1. tetragonal Ba2HfS4(101)/tetragonal InPS4(100) interface: r2SCAN+rVV10 work of separation per unit area 0.561 J/m², closest atomic contact across the interface 2.45 Å, interfacial dipole energy -1.23 eV
2. NiSi on InAlAs2(110): DFT (r2SCAN) interface energy E_int 1.10 J/m²